r2SCAN-D4/SMD//B3LYP-D4 with no outer waters and a literature proton hydration energy run on the aqueous equilibrium [MoO(H2O)5]²⁺ ⇌ [Mo(OH)3(H2O)3]⁺ + H⁺ (remark: the same calculation in ωB97M-V/SMD missed its lab check; the method's mean absolute error on like measurements is 4.0 log units) finished: −log Ka at 25 °C = -5.0
PBE0-D3(BJ)/SMD//B3LYP-D4 with no outer waters and a literature proton hydration energy run on loss of H⁺ from [MoO(O₂)₂(OH)]⁻ to give [MoO₂(O₂)₂]²⁻ in aqueous solution, ligand, in any protonation state: peroxide (remark: the same calculation in ωB97M-V/SMD missed its lab check; the method's mean absolute error on like measurements is 4.1 log units) finished: −log Ka at 25 °C = 13.5
ωB97M-V/C-PCM//B3LYP-D4 with no outer waters and a literature proton hydration energy run on H⁺ release from aqueous [In(C₂H₆O₇P₂)(H₂O)₄]⁺ to form dissolved [In(C₂H₆O₇P₂)(OH)(H₂O)₃], ligand, in any protonation state: 1-hydroxyethane-1,1-diphosphonate (remark: the same calculation in ωB97M-V/SMD missed its lab check) finished: −log Ka at 25 °C = -0.8
ωB97M-V/SMD//B3LYP-D4 with 12 explicit outer waters plus a DLPNO-CCSD(T) correction found without them run on reaction [HfCl₂(OH)₂(H₂O)₂](aq) ⇌ [HfCl₂(OH)₃(H₂O)]⁻(aq) + H⁺(aq) (remark: the same calculation in ωB97M-V/SMD missed its lab check; the method's mean absolute error on like measurements is 1.9 log units) finished: −log Ka at 25 °C = 4.6
r2SCAN-D4/SMD//B3LYP-D4 with no outer waters and a literature proton hydration energy run on deprotonation of [Co(C₂H₃N₃)(H₂O)₅]²⁺ in water to give [Co(C₂H₂N₃)(H₂O)₅]⁺ and H⁺, ligand, in any protonation state: 1,2,4-triazole (remark: the same calculation in ωB97M-V/SMD missed its lab check; the method's mean absolute error on like measurements is 4.0 log units) finished: −log Ka at 25 °C = 6.9
ωB97M-V/SMD//B3LYP-D4 with 12 explicit outer waters run on formation of [Al(OH)₂(H₂O)₃]⁺(aq) from [Al(OH)(H₂O)₅]²⁺(aq) with release of H⁺ and H₂O into solution (remark: this method missed its lab check; the method's mean absolute error on like measurements is 1.6 log units) finished: −log Ka at 25 °C = 7.5, ΔrG⦵(25 °C) = 42.9 kJ mol⁻¹
ωB97M-V/C-PCM//B3LYP-D4 with no outer waters and a literature proton hydration energy run on reaction [Ga(C₆H₅O₇)(H₂O)₃](aq) ⇌ [Ga(C₆H₅O₇)(OH)(H₂O)₂]⁻(aq) + H⁺(aq), ligand, in any protonation state: citrate (remark: the same calculation in ωB97M-V/SMD missed its lab check) finished: −log Ka at 25 °C = -1.2
ωB97M-V/SMD//B3LYP-D4 with no outer waters and a literature proton hydration energy run on loss of H⁺ from C₇H₅NO₄ to give C₇H₄NO₄⁻ in water, ligand, in any protonation state: dipicolinate (remark: this method missed its lab check; the method's mean absolute error on like measurements is 3.0 log units) finished: −log Ka at 25 °C = 1.2, ΔrG⦵(25 °C) = 6.6 kJ mol⁻¹